First-principles data

DFT-r2SCAN run on NiNbO4 (space group #12), (001) surface plane, film thickness 18.4 Å finished: average distance from each atom to its closest neighbor = 1.856 Å, slab thickness d between the centres of the outermost atoms = 17.09 Å, shortest interatomic contact = 1.755 Å
SevenNet-0 (machine-learned potential) run on Cu2C3S3 (space group #2), Ag substituting for Cu (Ag_Cu) (site 3 of 3), 1 out of 8 finished: substitutional energy = 0.41 eV
DFT-HSE06 run on MgCu9In2 (space group #12), neutral Cu vacancy defect (Vac_Cu) (site 1 of 3), calculated in a cell of 36 atoms finished: average DOS within approximately ±0.4 eV of the Fermi level = 0.295 states/eV per atom
r2SCAN+rVV10 run on NiCu4Al5 (space group P4/mmm), (101) surface, 11.6 Å film finished: average DOS within approximately ±0.2 eV of the Fermi level = 0.290 states/eV per atom
PET-OMat-S (machine-learned potential) run on CrV2MoN4 (space group #156) finished: volume per atom = 8.8 A^3/atom
DFT-HSE06 run on MnAs2F12, neutral F vacancy defect (Vac_F) (site 2 of 6) in a sheet, calculated in a cell of 45 atoms (remark: doubtful) finished: EA = 8.04 eV
r2SCAN+SOC run on InAl3P4 (space group P-4m2), Hg substituting for Al (site 1 of 2), 1 in 12 finished: substitutional energy = 2.51 eV
DFT-HSE06 run on scandium sesquisulfide (space group #167), In substituting for Sc (In_Sc), 1 out of 16 finished: lattice parameter a = 6.464 Å, unit cell dimension c = 17.56 Å, ⟨d⟩ from the doped site to its 6 NNs = 2.630 Å, relative change in volume per atom = 0.315 %
DFT-r2SCAN run on RuTlF6 (space group R-3m), (11-20) surface, 15.5 Å film finished: highest spin moment of any atom = 1.824 μB
DFT-HSE06 run on TlHF2 (space group #140), (100) surface plane, film thickness 8.8 Å finished: slab thickness d between the centres of the outermost atoms = 7.073 Å, shortest interatomic contact = 1.027 Å
DFT-PBEsol run on La2Ru2Ga2C, (100) film, thickness: approx. 13 Å, indexing: ordered cell, substitution: Al for outermost Ga finished: average distance from each atom to its closest neighbor = 2.278 Å, thickness between the outermost atoms = 11.50 Å, nearest-neighbor distance between a substituted site and the rest of the film = 2.461 Å
DFT-r2SCAN run on MnPd14Cu (space group #123), neutral Pd vacancy defect (Vac_Pd) (site 3 of 5), calculated in a cell of 32 atoms finished: mean outward displacement of first-shell atoms from the defect site = -0.037 Å, maximum host-atom displacement = 0.040 Å
DFT-r2SCAN run on In2Al5Sb7 (space group #44), neutral Sb vacancy defect (Vac_Sb) (site 1 of 4), calculated in a cell of 28 atoms (remark: doubtful) finished: total spin magnetic moment of the cell = 0.334 μB, highest spin moment of any atom = 0.044 μB
DFT-r2SCAN run on Ba2Cu2O3 (space group C2/m) finished: electron effective mass m* = 0.93 m₀
AM05 run on MgCdSc3Ag (space group #139) (remark: doubtful: it includes the strain energy of another functional's geometry) finished: heat of formation = -0.21 eV atom⁻¹
DD-r2SCANH run on ordered ZnS0.125Se0.875 (space group #1) finished: calculated largest energy gap near the Fermi level = 2.883 eV, calculated gap between the highest occupied and lowest unoccupied levels = 2.883 eV